trigonal PuSrCsBr6 [P-31c] by r2SCAN+rVV10 shifted to the HSE06 gap => ordinary index n_o at 589 nm (E ⊥ c) 1.65, index of refraction for c-polarized light (589 nm) 1.64
rhombohedral BaNiC2O6 [R-3m] by r2SCAN+U shifted to the HSE06 gap => ordinary index n_o at 589 nm (E ⊥ c) 1.79, index of refraction for c-polarized light (589 nm) 1.59
triclinic C16H36I8N4O4Pb3 [P-1] by r2SCAN shifted to the HSE06 gap + spin-orbit coupling => principal refractive index at 589 nm (44° from b) 2.00, principal refractive index at 589 nm (51° from b) 2.12, refractive index n for 589 nm light polarised at 42° to the c axis 2.22
rhombohedral CrCdF6 [R-3] by r2SCAN+U shifted to the HSE06 gap => ordinary index n_o at 589 nm (E ⊥ c) 1.64, index of refraction for c-polarized light (589 nm) 1.65